DFT results

PBEsol gives NiHgC6N6 (space group Fm-3m) a volume of 22.2 A^3/atom.
PET-MAD-S 1.6 (machine-learned potential) predicts that Pb2ZnHgTe4 (space group Cmmm) (remark: without LO-TO splitting) has a maximum zone-center phonon frequency (no LO-TO splitting) of 219 cm^-1.
r2SCAN+rVV10 gives Hf2ZrSnTe6S2 (space group P2/m) a density of 6.422 g/cc, a mean nearest-neighbour (NN) spacing of 2.724 angstrom, a lattice parameter along the a axis of 9.470 angstrom, a unit cell dimension b of 3.896 angstrom, a lattice parameter c of 9.790 angstrom and a lattice parameter β (conventional cell) of 91.28 degrees.
PBEsol gives NiGaF6 (space group R-3) (spins ferromagnetic) an E_f of -2.02 eV atom⁻¹.
HSE06 predicts that Co2NiPd intermetallic (space group P4/nmm) (in the Co2PtPd lattice) has a near-Fermi-level density of states (DOS, window half-width ≈ 0.2 eV) of 0.451 states/eV per atom, a spin polarization near the Fermi level of -49.42 % and a maximum local spin moment of 2.319 μB.
PBEsol gives FeCoPd intermetallic (space group Pnma) a total magnetic moment per atom of 1.58 μB per atom.
r²SCAN predicts that tantalum chromium aluminum carbide (Ta2Cr2AlC3) (space group P6_3/mmc) (-0.5% biaxial strain parallel to (0001)) has a near-Fermi-level density of states (DOS, window half-width ≈ 0.4 eV) of 0.233 states/eV per atom, a spin polarization near the Fermi level of 5.10 % and a maximum local spin moment of 1.695 μB.
r2SCAN+D3(BJ) gives Bi3SbSe2Te4 (space group Pm) a volume of 32.5 A^3/atom.
PBEsol gives scandium gold oxide (Sc3AuO6) (space group P-1) a volume of 11.4 A^3/atom.
PBEsol gives Au2CuIn intermetallic (space group Pmmn) a near-Fermi-level density of states (DOS, window half-width ≈ 0.2 eV) of 0.304 states/eV per atom.
HSE12s gives zirconium sulfide (Zr2S) (space group P6_3/mmc) (under 7.5 GPa) a volume of 19.1 A^3/atom.
mBEEF predicts that C2H6N10S2 (space group P-1) (under 4.5 GPa) has a calculated smallest valence-to-conduction band gap at the same k-point of 2.134 eV.